First-principles data

LDA gives Hf2Zr2TiAlN6 (space group C2) (remark: doubtful: it includes the strain energy of another functional's geometry) an E_mix (ref. HfZrTiN3 and HfZrAlN3, both C2) of -7.037 meV atom⁻¹.